{"formula": "ordered Hf0.25Ti0.75O2", "sg": "C2/m", "case": "+3% biaxial strain in the (100) plane", "xc": "DFT (PBEsol)", "average in-plane stress (tensile positive) [GPa]": 9.764}
{"formula": "Cu2HgSiSe4", "sg": "I-4", "case": "-1.6% biaxial strain in the (001) plane", "xc": "DFT (PBE)", "remark": "doubtful", "average in-plane stress (tensile positive) [GPa]": -1.111}
{"formula": "cubic germanium(II) telluride", "case": "-3% biaxial strain in the (001) plane", "xc": "DFT (PBE)", "average in-plane stress (tensile positive) [GPa]": -5.115}
{"formula": "Pt3GeSi", "sg": "Cmcm", "case": "-3% biaxial strain in the (001) plane, other dimensions held", "xc": "DFT (PBE)", "average in-plane stress (tensile positive) [GPa]": -13.41}